DFT (r2SCAN) predicts that monoclinic Ba4GeSb (space group C2/c) has a saturation magnetization of 0.039 T and a spin polarisation at the Fermi level of -34 %.